First-principles data

RhNi7 (space group Fm-3m) | LDA | N(E) within ~0.2 eV of E_F: 1.761 states/eV per atom | near-E_F spin polarization: -51.74 % | modulus of rigidity (Hill average): 116.1 GPa | Hill Young's modulus E_H: 302.5 GPa | elastic modulus C11: 354.1 GPa | elastic modulus C12: 207.2 GPa
Sc2S (space group P6_3mc), 3 GPa | HSE06 | N(E) within ~0.2 eV of E_F: 0.640 states/eV per atom